Simulation summary

According to HSE, V_O near the a-Al<sub>2</sub>O<sub>3</sub>/a-SiO<sub>2</sub> interface (2.1 Å into the a-Al<sub>2</sub>O<sub>3</sub> from interface 1) (remark: one site in one model; an unsure charge correction; a lower structure may be missing; this method missed its lab check) has a (+2/0) charge transition level above the VBM of amorphous Al<sub>2</sub>O<sub>3</sub> of 3.87 eV.